DFT results

We ran r2SCAN+SOC on C7H8N2S (P21/c) and found that its magnitude of the valence-band spin splitting is 0.00 meV, its α (VB spin splitting) is 0.00 eV Å, its magnitude of the conduction-band spin splitting is 0.00 meV and its CB spin-splitting coefficient α is 0.00 eV Å.
We ran r2SCAN+SOC on GeAsTe (Pnna) and found that its magnitude of the valence-band spin splitting is 0.00 meV, its α (VB spin splitting) is 0.00 eV Å, its magnitude of the conduction-band spin splitting is 0.00 meV and its CB spin-splitting coefficient α is 0.00 eV Å.
We ran r2SCAN+SOC on Mg2Al2S5 (P-3m1) and found that its magnitude of the valence-band spin splitting is 0.00 meV, its α (VB spin splitting) is 0.00 eV Å, its magnitude of the conduction-band spin splitting is 0.00 meV and its CB spin-splitting coefficient α is 0.00 eV Å.
When Rb3PbIn3O8 (R-3m) is calculated with r2SCAN+SOC, the magnitude of the valence-band spin splitting is 0.00 meV, the α (VB spin splitting) is 0.00 eV Å, the magnitude of the conduction-band spin splitting is 0.00 meV and the CB spin-splitting coefficient α is 0.00 eV Å.
We ran r2SCAN+SOC on La2MgTe4 (I-42d) and found that its magnitude of the valence-band spin splitting is 0.00 meV, its magnitude of the conduction-band spin splitting is 0.00 meV and its CB spin-splitting coefficient α is 0.10 eV Å.
When LiAgBa2Br6 (P21/c) is calculated with r2SCAN+SOC, the magnitude of the valence-band spin splitting is 0.00 meV, the α (VB spin splitting) is 0.00 eV Å, the magnitude of the conduction-band spin splitting is 0.00 meV and the CB spin-splitting coefficient α is 0.00 eV Å.
We ran r2SCAN+SOC on GaNbO4 (I-4) and found that its magnitude of the valence-band spin splitting is 0.00 meV, its magnitude of the conduction-band spin splitting is 0.00 meV and its CB spin-splitting coefficient α is 0.07 eV Å.
When In2SeS (R3m) is calculated with r2SCAN+SOC, the magnitude of the valence-band spin splitting is 44 meV, the α (VB spin splitting) is 0.25 eV Å and the magnitude of the conduction-band spin splitting is 160 meV.
We ran r2SCAN+SOC on KLiPbCl4 (P21/m) and found that its magnitude of the valence-band spin splitting is 0.00 meV, its α (VB spin splitting) is 0.00 eV Å, its magnitude of the conduction-band spin splitting is 0.00 meV and its CB spin-splitting coefficient α is 0.00 eV Å.
We ran r2SCAN+SOC on NaCuHfSe2S (Cmcm) and found that its magnitude of the valence-band spin splitting is 0.00 meV, its α (VB spin splitting) is 0.00 eV Å, its magnitude of the conduction-band spin splitting is 0.00 meV and its CB spin-splitting coefficient α is 0.00 eV Å.
When CsK3ZnBi2 (P63/mmc) is calculated with r2SCAN+SOC, the magnitude of the valence-band spin splitting is 0.00 meV, the α (VB spin splitting) is 0.00 eV Å, the magnitude of the conduction-band spin splitting is 0.00 meV and the CB spin-splitting coefficient α is 0.00 eV Å.
When C19H16BrOP (P21) is calculated with r2SCAN+SOC, the magnitude of the valence-band spin splitting is 0.00 meV and the magnitude of the conduction-band spin splitting is 0.00 meV.
When Li3RaP2 (C2/m) is calculated with r2SCAN+SOC, the magnitude of the valence-band spin splitting is 0.00 meV, the α (VB spin splitting) is 0.00 eV Å, the magnitude of the conduction-band spin splitting is 0.00 meV and the CB spin-splitting coefficient α is 0.00 eV Å.
When verneite (Na2Ca3Al2F14) is calculated with r2SCAN+SOC, the magnitude of the valence-band spin splitting is 4 meV and the magnitude of the conduction-band spin splitting is 0.00 meV.
When InOF (P41212) is calculated with r2SCAN+SOC, the magnitude of the valence-band spin splitting is 0.00 meV and the magnitude of the conduction-band spin splitting is 0.00 meV.
We ran r2SCAN+SOC on ThSe3 (P21/m) and found that its magnitude of the valence-band spin splitting is 0.00 meV, its α (VB spin splitting) is 0.00 eV Å, its magnitude of the conduction-band spin splitting is 0.00 meV and its CB spin-splitting coefficient α is 0.00 eV Å.